Simulation summary

2D heterostructure WTeSe/MoSeS by r2SCAN+rVV10 with HSE06 band edges -> CBO (top layer − the bottom layer) 0.417 eV